Computed values

compound & symmetry & case & theory & remark & result \\
\hline
Al(N(CH3)2) adsorbed on Al/Ni-terminated NiAl(110) precovered with 6.4 O per nm² & - & lateral cell area: 0.94 nm² & RPBE//rev-vdW-DF2 & the same calculation in rev-vdW-DF2 missed its lab check on clean surfaces; the search may have missed a lower arrangement of the layer & formation energy (against Al(s), CH4(g), NH3(g) and H2(g)) 0.82 eV; change in adsorption energy from the clean surface (positive if weaker) -0.60 eV \\
hexagonal YPdIn & P-62m, #189 & DFT-r2SCAN optimised crystal structure & LAK + Boltzmann transport with a constant mean free path & the same calculation in r2SCAN missed its lab check; may not be converged; so anisotropic that a polycrystal's value can lie far from the mean & ordinary weak-field Hall coefficient at 295 K (negative if electron-like) (field along a) 0.338 ×10⁻¹⁰ m³/C; ordinary weak-field Hall coefficient at 295 K (negative if electron-like) (field along c) 7.67 ×10⁻¹⁰ m³/C; ordinary weak-field Hall coefficient at 295 K (negative if electron-like) (averaged over directions) 2.78 ×10⁻¹⁰ m³/C \\
Al (fcc) sigma-7 (321)[-111] symmetric tilt grain boundary with Hg solute & - & solute swapped for an Al atom 1.2 Å from the plane of the boundary, one per 1.19 nm² of boundary area & r²SCAN & this method missed its lab check & segregation energy from a substitutional site in bulk Al (negative if bound) -0.51 eV \\
reaction Al(iPr-amd)* → Al* + iPr-amd* on Co(0001) & - & iPr-amd: N,N'-diisopropylacetamidinate & harmonic transition-state theory on optB88-vdW//rev-vdW-DF2 & the same calculation in rev-vdW-DF2 missed its lab check on barriers; DFT didn't follow the whole path & log10 of the forward rate constant in s⁻¹ (200 °C) -4.6; log10 of the forward rate constant in s⁻¹ (300 °C) -1.9; log10 of the forward rate constant in s⁻¹ (400 °C) 0.0; log10 of the backward rate constant in s⁻¹ (300 °C, per site at unit coverages) 9.4 \\
reaction Ni(cyclo[CCHCHCHCH])(Cp)* → Ni(Cp)* + cyclo[CCHCHCHCH]* on Ni-terminated δ-Ni2Si(100) (axes b < a < c) & - & - & harmonic transition-state theory on optB88-vdW//rev-vdW-DF2 & the same calculation in rev-vdW-DF2 missed its lab check on barriers & log10 of the forward rate constant in s⁻¹ (200 °C) 6.9; log10 of the forward rate constant in s⁻¹ (300 °C) 8.0; log10 of the forward rate constant in s⁻¹ (400 °C) 8.7; log10 of the backward rate constant in s⁻¹ (300 °C, per site at unit coverages) 12.3 \\
gaseous RuF2 & - & - & ωB97M-V//PBE0-D3(BJ) & spin-orbit coupling is treated only roughly & ground-state spin multiplicity 5 \\
theta-TaN & P-6m2 & (11-20) top surface, current along [0001], single crystal with fully diffuse surfaces & r2SCAN + a Boltzmann size-effect model & not checked against measurements; its bulk resistivity comes from a calculation that missed its lab check & square-wire resistivity at 295 K (5 nm wide) 868 μΩ cm; square-wire resistivity at 295 K (10 nm wide) 471 μΩ cm; square-wire resistivity at 295 K (20 nm wide) 268 μΩ cm \\
InGaZnO4 quenched into the amorphous state at 270 K ps⁻¹ & - & O atom (of a hydroxyl; neighbours In at 2.18 Å (which has 6 O), In at 2.23 Å (6 O); H at 0.992 Å; 0.99 Å from the defect) at interstitial H (charge -1; as a hydroxyl; nearest metals Zn at 2.6 Å, In at 2.6 Å, In at 2.7 Å, Ga at 3.0 Å and In at 3.4 Å) & HSE06 ΔSCF on r2SCAN geometries & a learned potential made the glass; metals trap two of the electrons, and in HSE06 such forms are almost never as stable as charge +1; without the cell's charged background, about 0.2 eV higher per unit of positive charge & core-level O 1s binding-energy shift (relative to its element's mean in the defect-free film) 0.23 eV \\
hydroxyl-covered monoclinic ZrO2(-111) with a bridging OH density of 4.5 × 10¹⁴ cm⁻² & - & O atom (in HO2; bonded to H and O, and to Zr of the surface; donating an H bond to O) of reacted H2O2 (split into HO2 (on Zr) and H (on O)), coverage = 0.75/nm2 & HSE06 ΔSCF on r2SCAN+rVV10 geometries & not checked against measurements; other products may be lower; less sure, as electrons probably drifted into a level that the hole pulls down & core-level O 1s binding-energy shift (relative to O bonded to H and O in gaseous H2O2) -2.78 eV \\
Si(111) with a single hydrogen atom chemisorbed on each first-layer silicon atom & - & etch step (*Si)GeH(OH)2 → *Si(OH) + GeH(OH)(g) (GeH(OH) leaving), 1.15 nm² slab model & HSE06-D3(BJ)//r2SCAN+rVV10 with a ωB97M-V cluster correction & r2SCAN+rVV10 missed its lab check on desorption & reaction energy (to the separated products) 1.05 eV \\
Mg+Hf co-substituted AlN in the zinc blende structure (cation site fractions: Mg 16.7%, Hf 16.7%) & - & unstressed, disorder represented by a single Al32Mg8Hf8N48 quasirandom cell & r2SCAN+rVV10 & - & effective coordination number of N 3.8; mean bond length of N 1.943 Å \\
B1 magnesia & - & yttrium at the magnesium position, defect charge of +1 & r²SCAN & such values missed their lab check, which had only other elements; the frozen core may make Mg's shifts 10 to 20% too large & initial-state Mg 2p binding-energy shift from the perfect crystal (mean over 9 atoms 3.1 Å from the defect's centre) 0.52 eV \\
otherwise H-covered 4H-SiC(000-1) with bilayer steps & - & reaction N2(g) → N2* (addition to dangling bonds; one N atom bonds to each site) at an atom of a step's edge and a top atom bonded to it (bare Si and bare C), 2.62 nm² cell & transition-state theory on ωB97M-V//r2SCAN+rVV10 & r2SCAN+rVV10 missed its lab check on barriers & log10 of the rate of crossing the barrier in s⁻¹ (from the gas at 1 Torr, per free site, 1100 °C) -3.2; log10 of the rate of crossing the barrier in s⁻¹ (from the gas at 1 Torr, per free site, 1350 °C) -2.3; log10 of the rate of crossing the barrier in s⁻¹ (from the gas at 1 Torr, per free site, 1600 °C) -1.7 \\
reaction CH3C(CH2)CH2* → tmm* + H* on Al-terminated RuAl(100) & - & tmm: trimethylenemethane & rev-vdW-DF2 & this method missed its lab check & activation barrier from the adsorbed reactant 0.94 eV \\
[WO(O2)2(H2O)2] in aqueous solution & - & distorted pentagonal bipyramidal, singlet, ligand bound by 4 O; ligand, in any protonation state: peroxide & ωB97M-V/SMD//B3LYP-D4 with no outer waters & - & HOMO energy -9.865 eV; LUMO energy (may be a diffuse state) 0.447 eV; continuum solvation energy -189.1 kJ/mol; dipole moment 13.81 D \\
a-Ta2O5 (4.7 OH/nm²) & - & reaction O-H* + Mo(NMe2)4 → O-Mo(NMe2)3* + HNMe2 (with further changes of bonds; Mo(NMe2)4 = tetrakis(dimethylamido)molybdenum), slab cell with a surface area of 1.27 nm² & HSE06-D3(BJ)//r2SCAN+rVV10 & r2SCAN+rVV10 missed its lab check on barriers; a spin crossing wasn't calculated; its electronic state is in doubt; one patch of a glass that a learned potential made; the path was followed in a higher electronic state; the slab has a lower form & activation barrier (from the adsorbed state) 1.08 eV; transition-state energy (relative to the separated reactants) -0.44 eV \\
missing oxygen atom in amorphous In-Ga-Zn oxide with In, Ga and Zn in the atomic ratio 1:3:6 & - & number of atoms: 154, sample index: 8 & HSE06 (relaxed in HSE06) + transition-state theory with r2SCAN prefactors & a learned potential made the glass; not checked against measurements & log10 of the defect's diffusivity in cm²/s (charge +2, at 100 °C) -16.4; log10 of the defect's diffusivity in cm²/s (charge +2, at 200 °C) -13.3; log10 of the defect's diffusivity in cm²/s (charge +2, at 300 °C) -11.2; log10 of the defect's diffusivity in cm²/s (charge +2, at 400 °C) -9.7 \\
free-standing (111) slab of cubic (Fm-3m) HfO2 with 5 cation layers & - & at -1.5% biaxial strain, bare, held to its symmetry & one-shot HSE06 on r2SCAN+rVV10 orbitals and geometries & not checked against measurements; keeps its phase only while its symmetry is held; the k-mesh can miss a band edge & ionisation energy (mean of both faces) 8.09 eV; electron affinity (mean of both faces) 2.37 eV; calculated band gap (counting any surface states) 5.71 eV \\
the gas-phase dissociation HfH2F → HfH2 + F & - & - & B2GP-PLYP-D3(BJ)//ωB97X-D3(BJ) & not checked against measurements; a structure keeps a stray imaginary mode & bond dissociation energy at 0 K 7.15 eV \\
wurtzite AlN with 8.33% Zn and 8.33% Zr on the cation sublattice & - & (0001) thin film under +2% biaxial strain, one quasirandom Al40Zn4Zr4N48 supercell & r²SCAN & the same calculation in r2SCAN+rVV10 missed its lab check & electromechanical coupling kt² 13.6 % \\
diffusion of the Si vacancy along the (011) twin boundary in MnP-type NiSi & - & - & RPBE & not checked against measurements & migration barrier (along [100]) 0.85 eV; migration barrier (along [01-1]) 1.01 eV; migration barrier in the easiest direction minus the bulk's -0.04 eV; migration barrier in the easiest direction minus the bulk's, plus the segregation energy -0.28 eV \\
scission of surface-bound Al(CH2CHCH2)(C2H5) into surface-bound Al(C2H5) and CH2CHCH2 on the Al/Ir termination of IrAl(110) & - & - & RPBE//rev-vdW-DF2 & this method puts whole depositions too far uphill & reaction energy (each species adsorbed separately) -0.68 eV \\
the reaction SiH3SiH2* → SiH3* + SiH2* on Si-terminated PtSi(011) (axes b < a < c) & - & - & RPBE//rev-vdW-DF2 & - & activation barrier from the adsorbed reactant 0.89 eV \\
pristine (111) facet of Cu & - & ordered monolayer of the thiol C6H6S (R-SH → RS* + ½ H2, R = phenyl), packing density 5.21 molecules/nm², 2 per supercell & rev-vdW-DF2 & without the metal adatoms that real thiolates bind & mean number of bonds to the surface 3 per molecule; mean bond length from the molecule's S to the surface's Cu 2.32 Å \\